DFT results

compound; space group; case; theory; remark; result; expt.
3C-SiC; -; (001) biaxial strain, ε = +0.5%; HSE06@PBE; -; computed band gap 2.17 eV; unstrained SiC (β (cubic, 3C), F-43m): band gap 2.3 eV
ordered WS0.5Se1.5; Pmn2_1, #31; biaxially strained by -2.25% in the (001) plane, cell otherwise fixed; GFN1-xTB (tight binding); doubtful; electron band mass 0.46 m0; -
KAg2Cl3; Immm; -; PBEsol; -; "frequency of the lowest Γ-point optical mode (negative values denote imaginary frequencies) -65.53 cm⁻¹; ε_∞ (isotropic average) 4.110; long-wavelength refractive index n_∞ averaged over polarisation directions 2.027"; -
B1 LiH; -; (001) biaxial strain, ε = -1%; GW (G0W0 from PBE); -; computed band gap 4.66 eV; -